Calculated properties

Crystal  Space group  Case  Theory  Remark  Result  measured
half-Heusler ScPdSb  F-43m  (110) surface, 8.9 Å film  WC  -  calculated smallest direct gap 0.151 eV  -
cubic cadmium fluoride  -  (110) surface plane, 15.2 Å slab  DFT-PBEsol  -  γ_surf 0.58 J m-2  -
Al2In3GaN6  Cm, monoclinic  -  DFT-PBEsol  -  volumetric mass density 5.917 g/cc; mean NN distance 1.967 Å; a 5.774 Å; b lattice parameter 9.981 Å; unit-cell edge length c 5.378 Å; angle between the a and c axes of the conventional cell 90.06 °  -
Sn2Si3CGe4  Imm2, orthorhombic  (010) surface plane, 4.0 Å slab  DFT-PBEsol  doubtful: it includes the strain energy of another functional's geometry  γ_surf 0.76 J m-2  -
InGaSe2  P63mc  -  PET-MAD-S 1.6+D3(BJ) (machine-learned potential)  -  lowest q = 0 optical phonon frequency ν_opt (minus sign if imaginary) 17.99 cm^-1  -
B6PN5  P31m, trigonal  neutral vacant boron site (next to 3 N), 36-atom host supercell  DFT-PBEsol  doubtful: the moment doesn't fit the electron count, so bands are partly filled on this k-mesh  total spin moment ms of the cell 0.778 μ_B; maximum site-projected spin moment 0.135 μ_B  -
NbWMo  Fmm2, orthorhombic  (010) surface plane, 6.8 Å slab  DFT-PBEsol  -  D(E) averaged from about 0.2 eV below to about 0.2 eV above EF 1.093 states/eV per atom  -
Sr3CdFe2O6  C2/m, monoclinic  -  vdW-DF-cx  -  magnetic moment 0.51 μB/atom  -
rhombohedral antimony  -  -  PBE+D3(BJ)  doubtful  D(E) averaged from about 0.2 eV below to about 0.2 eV above EF 0.078 states/eV per atom  -
Ba2CuO2Cl  R-3m, rhombohedral  neutral vacant chlorine site, vs. pure elements, 24 atoms/cell  DFT-PBE  doubtful: it includes the strain energy of another functional's geometry  formation energy E_f 4.73 eV  -
gamma''-iron mononitride  -  (110) surface plane, 7.5 Å slab  DFT-PBE  doubtful  mean NN distance 1.799 Å; film thickness (nucleus to nucleus) 6.151 Å; closest atom–atom distance 1.760 Å  -
2H-SiC  P63mc  (10-10) surface, 5.3 Å film, hydrogen-capped  DFT (LDA)  -  EA 1.95 eV  -
InGaS2  P-3m1, trigonal  neutral antisite gallium on the indium sublattice, referenced to the elemental phases, 32 atoms per supercell, biaxial ε∥ = +0.75% in (0001)  PBE+D4  doubtful: it includes the strain energy of another functional's geometry  formation energy E_f -0.30 eV  -
HfZr  R-3m, rhombohedral  (10-10) surface plane, 5.4 Å slab  DFT-PBE  -  calculated band gap Eg 0.00 eV  -
GaAl4Sb5  R3m, rhombohedral  (11-20) surface plane, 6.6 Å slab  DFT (LDA)  doubtful: the gap is so narrow that the bands may be crossed or inverted  calculated band gap Eg 0.09 eV  Al0.8Ga0.2Sb (alloy, F-43m): band gap = 1.49 eV (300 K, cast ingot, p-type 8.6e17 to 2.8e18 cm-3, optical)
calcium chloride (CaCl2)  -  slab cut parallel to the (001) plane, thickness ≈ 10 Å  HSE06@PBE  -  calculated smallest direct gap 6.446 eV  -